Calculations on Ca4AsSbO (I4mm) with HLE16 yield a mean electron effective mass of 0.37 m_e. Calculations on GaAlN2 (P3m1) (pressurized to 9 GPa) with PBEsol yield a mean electron effective mass of 0.25 m_e.